Within DFT (r2SCAN), interstitial Cl atom in a symmetric Ru(0001)/amorphous HfO$_{2}$/Ru(0001) structure (interface #1, 1.8 Å from the electrode's outermost atomic layer, 10.5×10¹³/cm²) (remark: one site in one model; only its sign was checked against measurements) is found to have an electron injection barrier shift (positive = EWF increase) of 0.04 eV.